Simulation summary

compound, symmetry, theory, result, measured
Fe3Pt, Pm-3n, DFT-LDA, N(E) within ~0.4 eV of E_F 1.105 states/eV per atom; spin polarization near E_F -32.06 %; largest single-site spin moment (m_max) 2.546 μB, "Fe3Pt (ordered fcc, Pm-3m): ordered moment 2.7 μB (for Fe)"
tetragonal ZnMnAsO, P4/nmm, r2SCAN meta-GGA, largest single-site spin moment (m_max) 3.871 μB, -